Computed values

Task: estimate the r²SCAN+rVV10 result for a bilayer of H-MoSTe (S-Mo-Te from the bottom) with its upper layer shifted 5/12 of the cell's long diagonal from AbA AcA stacking (sites lettered from the bottom, anions in capitals, AbA BaB is at 1/3) (remark: not checked against measurements; rough, as the gap is nearly or fully closed).
Answer: energy measured from that of the AbA BaB registry 11.09 meV per unit cell, vertical distance between the nearest atomic planes of adjacent layers 3.375 Å and Δφ (electrostatic potential in vacuum, above minus below) 2604.1 mV

Q: What does r²SCAN+rVV10 give for a bilayer of H-MoSeTe (Se-Mo-Te from the bottom) with its upper layer shifted 5/12 of the cell's long diagonal from AbA AcA stacking (sites lettered from the bottom, anions in capitals, AbA BaB is at 1/3) (remark: not checked against measurements)?
A: The energy measured from that of the AbA BaB registry is 12.30 meV per unit cell, the vertical distance between the nearest atomic planes of adjacent layers is 3.454 Å and the Δφ (electrostatic potential in vacuum, above minus below) is 1437.8 mV.